According to SevenNet-l3i5 (machine-learned potential), rhombohedral Bi2In2S (bismuth indium sulfide) (space group R-3m, no. 166) (remark: doubtful: it relaxed to a cell whose proportions differ from the given one's by over 8%) has an elastic constant C11 of 14.97 GPa, an elastic constant C12 of 57.05 GPa, an elastic constant C13 of 44.30 GPa, an elastic constant C33 of 91.63 GPa and an elastic constant C44 of -88.27 GPa.
At the PET-OMAD-S (machine-learned potential) level, tetragonal Ti-Pd-Zn compound TiPd2Zn (space group P4/mmm, no. 123) shows an elastic constant C11 of 151.2 GPa, an elastic constant C12 of 166.7 GPa, an elastic constant C13 of 128.0 GPa, an elastic constant C33 of 220.7 GPa and an elastic constant C44 of 59.28 GPa.
According to PET-MAD-S 1.6+D3(BJ) (machine-learned potential), tetragonal SrSc2S4 (strontium scandium sulfide) (space group I422, no. 97) (remark: doubtful: the cell is unstable against strain in DFT) has an elastic constant C11 of 63.70 GPa, an elastic constant C12 of 11.29 GPa, an elastic constant C13 of 13.64 GPa, an elastic constant C33 of 131.3 GPa and an elastic constant C44 of -2.78 GPa.
At the HSE06 level, rhombohedral Rb2ScGaBr6 (rubidium scandium gallium bromide) (space group R-3, no. 148) (remark: doubtful: the cell is unstable against strain in DFT) shows an elastic constant C11 of 22.22 GPa, an elastic constant C12 of 16.69 GPa, an elastic constant C13 of 10.99 GPa, an elastic constant C33 of 19.45 GPa and an elastic constant C44 of -4.22 GPa.
At the PBEsol level, Zr6GaSi (space group P-6m2) (remark: doubtful: the cell is unstable against strain in DFT) shows an elastic constant C11 of 100.3 GPa, an elastic constant C12 of 166.2 GPa, an elastic constant C13 of 74.89 GPa, an elastic constant C33 of 195.2 GPa and an elastic constant C44 of 50.40 GPa.
According to PET-OMat-S (machine-learned potential), tetragonal Au-Ag-Cu-Sn compound Au2AgCu2Sn (space group P-4m2, no. 115) has an elastic constant C11 of 72.16 GPa, an elastic constant C12 of 84.33 GPa, an elastic constant C13 of 79.10 GPa, an elastic constant C33 of 114.9 GPa and an elastic constant C44 of 17.71 GPa.
According to PET-OMat-S (machine-learned potential), WGeSi (space group P-62m) (remark: doubtful: the cell is unstable against strain in DFT) has an elastic constant C11 of 229.7 GPa, an elastic constant C12 of 176.4 GPa, an elastic constant C13 of 99.09 GPa, an elastic constant C33 of 230.2 GPa and an elastic constant C44 of -124.6 GPa.
At the HSE06 level, BaZnCu2P2 (space group P-3m1) (remark: doubtful: the cell is unstable against strain in DFT) shows an elastic constant C11 of 147.5 GPa, an elastic constant C12 of 66.85 GPa, an elastic constant C13 of 39.78 GPa, an elastic constant C33 of 142.1 GPa and an elastic constant C44 of -52.33 GPa.
According to PBEsol, rhombohedral Ag6As2O6SSe (space group R3, no. 146) (remark: doubtful: the cell is unstable against strain in DFT) has an elastic constant C11 of 64.39 GPa, an elastic constant C12 of 36.93 GPa, an elastic constant C13 of 18.93 GPa, an elastic constant C33 of 38.26 GPa and an elastic constant C44 of -13.19 GPa.
At the PET-OMAD-S (machine-learned potential) level, hexagonal Zr-Au-Mg compound ZrAuMg4 (space group P6/mmm, no. 191) shows an elastic constant C11 of 119.3 GPa, an elastic constant C12 of 37.09 GPa, an elastic constant C13 of 30.20 GPa, an elastic constant C33 of 166.8 GPa and an elastic constant C44 of -8.56 GPa.
At the PET-OMat-S (machine-learned potential) level, NaRbZnS2 (space group P3m1) (remark: doubtful: the cell is unstable against strain in DFT) shows an elastic constant C11 of 38.92 GPa, an elastic constant C12 of 30.91 GPa, an elastic constant C13 of 13.86 GPa, an elastic constant C33 of 62.33 GPa and an elastic constant C44 of -16.24 GPa.
At the PET-MAD-S 1.6 (machine-learned potential) level, rhombohedral Ag-Zn compound Ag2Zn3 (space group R-3m, no. 166) shows an elastic constant C11 of 154.0 GPa, an elastic constant C12 of 69.82 GPa, an elastic constant C13 of 50.61 GPa, an elastic constant C33 of 174.2 GPa and an elastic constant C44 of 17.60 GPa.
At the PET-MAD-S 1.6+D3(BJ) (machine-learned potential) level, cubic PbHg3Te4 (lead mercury telluride) (space group P-43m, no. 215) shows an elastic constant C11 of 41.40 GPa, an elastic constant C12 of 33.68 GPa and an elastic constant C44 of -2.03 GPa.
According to PET-OMAD-S (machine-learned potential), cubic Na-In-Pb compound Na2InPb (space group F-43m, no. 216) has an elastic constant C11 of 22.20 GPa, an elastic constant C12 of 24.39 GPa and an elastic constant C44 of 8.68 GPa.
According to PET-OMAD-S (machine-learned potential), tetragonal Mg-Zr-Ti compound Mg2ZrTi (space group P4mm, no. 99) has an elastic constant C11 of 113.5 GPa, an elastic constant C12 of 3.60 GPa, an elastic constant C13 of 42.02 GPa, an elastic constant C33 of 70.99 GPa and an elastic constant C44 of 46.61 GPa.
At the PET-OMat-S (machine-learned potential) level, PbHgSnS3 (space group P3m1) shows an elastic constant C11 of 42.87 GPa, an elastic constant C12 of 55.84 GPa, an elastic constant C13 of 24.37 GPa, an elastic constant C33 of 43.58 GPa and an elastic constant C44 of -25.94 GPa.